Calculated properties

omega-phase zirconium was studied in r²SCAN, where its net magnetic moment equals 0.00 μB/atom.

Within r²SCAN, KAu₄ (Cmcm) is found to have a net magnetic moment of 0.00 μB/atom.

Cu2Se (P43212) was studied in HSE, where its formation energy equals -0.22 eV/atom. As measured, Cu2Se (α) has a formation enthalpy of -59.3 kJ/mol, or -0.205 eV/atom (298.15 K, direct synthesis calorimetry).

CsCuO₂ (C2/c) was studied in r2SCAN+U, where its density equals 4.32 g/cm³.